First-principles data

* Fr2CrI4 [I4/mmm]: r2SCAN+U+rVV10 francium electric field gradient (V_zz) 0.08 ×10²¹ V/m², Fr-site field-gradient asymmetry parameter 0.00, chromium electric field gradient (V_zz) 2.45 ×10²¹ V/m², Cr-site field-gradient asymmetry parameter 0.00, magnitude of the Cr quadrupole coupling constant 8.89 MHz, highest pure quadrupole resonance frequency of chromium 4.45 MHz